First-principles data

Within r2SCAN meta-GGA, oxygen-site germanium (Ge_O) in rutile tin dioxide in No. 136 (6.25% Ge-doped) is found to have a unit-cell edge length a of 4.906 Å, a unit-cell edge length c of 3.277 Å, an average distance from the impurity site to the 3 nearest atoms of 2.432 Å and a per-atom volume change ΔV/V_0 of 8.152 %.

Within DFT (PBEsol), Ga3 Pt3 Y1 in No. 148 is found to have a unit-cell edge length a of 6.788 Å and a unit-cell edge length c of 18.09 Å.

Germanium-site phosphorus (P_Ge) (site 3 of 6) in Ge3 Si1 Sn2 in No. 1 (1-in-12 replacement) was studied in r2SCAN meta-GGA, where its unit-cell edge length a equals 4.204 Å, its b-axis lattice constant equals 7.288 Å, its unit-cell edge length c equals 11.05 Å, its average distance from the impurity site to the 4 nearest atoms equals 2.503 Å and its per-atom volume change ΔV/V_0 equals 0.056 %.

Within r2SCAN meta-GGA, As1 Cr6 Ga1 in No. 200 is found to have a unit-cell edge length a of 4.539 Å.

Within r2SCAN meta-GGA, As2 B1 In3 Sb2 in No. 35 is found to have a unit-cell edge length a of 8.434 Å, a b-axis lattice constant of 8.574 Å, a unit-cell edge length c of 6.008 Å, a theoretical density of 5.722 g/cm3, an average distance from each atom to its closest neighbor of 2.412 Å and an average bond length from In to its 4 closest atoms of 2.735 Å.

Ba1 Bi1 F1 S2 in No. 129 was studied in HSE06 hybrid DFT, where its unit-cell edge length a equals 4.141 Å, its unit-cell edge length c equals 14.48 Å, its theoretical density equals 5.746 g/cm3, its average distance from each atom to its closest neighbor equals 2.624 Å and its smallest interatomic separation equals 2.466 Å.

MoPt4 in I4/mmm was studied in r2SCAN meta-GGA, where its unit-cell edge length a equals 2.748 Å, its unit-cell edge length c equals 20.17 Å, its theoretical density equals 19.10 g/cm3, its average distance from each atom to its closest neighbor equals 2.744 Å and its smallest interatomic separation equals 2.741 Å.

Within DFT (PBEsol), CaAg4P2 in Cmmm is found to have a unit-cell edge length a of 4.106 Å, a b-axis lattice constant of 14.72 Å and a unit-cell edge length c of 4.098 Å.

Within DFT (PBEsol), ordered ZnS0.2Se0.8 in No. 82 is found to have a unit-cell edge length a of 8.823 Å, a unit-cell edge length c of 5.583 Å, a theoretical density of 5.157 g/cm3, an average distance from each atom to its closest neighbor of 2.383 Å and an average bond length from Zn to its 4 closest atoms of 2.417 Å.

Within r2SCAN meta-GGA, Hf substituting for Sc in Sc4Rh7Ge6 in Im-3m (1 in 8) is found to have a unit-cell edge length a of 8.121 Å, an average distance from the impurity site to the 12 nearest atoms of 2.892 Å and a per-atom volume change ΔV/V_0 of -0.039 %.

Within r2SCAN meta-GGA, Al1 Mn1 V4 in No. 123 is found to have a unit-cell edge length a of 2.972 Å and a unit-cell edge length c of 8.847 Å.

Sulfur-site chlorine (Cl_S) in Ge6 S1 Se1 Te4 in No. 156 (1-in-4 replacement) was studied in r²SCAN+rVV10, where its unit-cell edge length a equals 4.095 Å, its unit-cell edge length c equals 21.20 Å, its average distance from the impurity site to the 3 nearest atoms equals 2.883 Å and its per-atom volume change ΔV/V_0 equals 0.957 %.